Computed values

Y4Cr2NbSbO14 (space group C2) | DFT-PBEsol | PBEsol orientation-averaged coefficient of linear thermal expansion α at room temperature in the full quasiharmonic approximation 8.5 ppm/K | absolute ratio of negative- to positive-Grüneisen mode contributions to thermal expansion at room temperature (PBEsol) 0.00 %
ScSbO4 (space group Cmmm) | DFT-PBEsol | PBEsol orientation-averaged coefficient of linear thermal expansion α at room temperature in the full quasiharmonic approximation 4.5 ppm/K | absolute ratio of negative- to positive-Grüneisen mode contributions to thermal expansion at room temperature (PBEsol) 14 %
tetragonal DyYbMg4Cd2 (space group P-4m2, no. 115) | DFT-PBEsol | PBEsol orientation-averaged coefficient of linear thermal expansion α at room temperature in the full quasiharmonic approximation 22.4 ppm/K | absolute ratio of negative- to positive-Grüneisen mode contributions to thermal expansion at room temperature (PBEsol) 0.00 %